formula  system  theory  remark  breaking Al-Cl bond distance at the TS [Å]  net Bader charge of the adsorbate at the transition state [e]  ZPE(TS) − ZPE(reactant state) [eV]
dissociation of AlCl3* into AlCl2* and Cl* on the Al-terminated θ-CuAl2(001) surface precovered with 6.8 I atoms/nm²  supercell area of 1.46 nm²  rev-vdW-DF2  the saddle has no imaginary mode on a rigid slab; the surface itself rearranges; the layer rearranges into a higher form than its reference, and a lower one may exist  2.94  -0.63  -0.01